{"compound": "monoclinic CuHg2InS4", "space_group": "Cm", "system": "biaxial ε_∥ = -2.4%, (100) plane", "method": "HSE06", "computed smallest direct gap [eV]": 0.643}
{"compound": "Fr2TeCl6", "space_group": "Fm-3m", "system": "+1.6% biaxial strain in the (110) plane", "method": "HSE06", "computed smallest direct gap [eV]": 3.740, "median optical transition energy E_med [eV]": 8.958}
{"compound": "Ge6Se5Te", "space_group": "C2/m", "method": "HSE06", "computed smallest direct gap [eV]": 0.398}
{"compound": "rhombohedral Rb4AgH5", "space_group": "R-3m", "method": "PBEsol+D3", "computed smallest direct gap [eV]": 1.418}
{"compound": "Rb2BaCd2S4", "space_group": "C2/m", "system": "on the lattice of Cs2BaCd2S4", "method": "DD-r²SCANH", "computed smallest direct gap [eV]": 3.520}
{"compound": "tetragonal ordered Cs0.5Rb0.5H", "space_group": "P4/mmm", "system": "biaxial ε_∥ = +2.4%, (110) plane", "method": "AM05", "computed smallest direct gap [eV]": 2.781}
{"compound": "rhombohedral In4BNP4", "space_group": "R3m", "method": "AK13", "computed smallest direct gap [eV]": 0.168}
{"compound": "Al4SnSiTe2", "space_group": "I-4", "system": "on the lattice of Al4SnSiSe2", "method": "LDA", "computed smallest direct gap [eV]": 0.842}